{"formula": "CaAlF5", "sg": "P212121", "xc": "r2SCAN with spin–orbit coupling", "VB spin splitting [meV]": 1, "energy separation of the spin-split conduction bands [meV]": 0.00}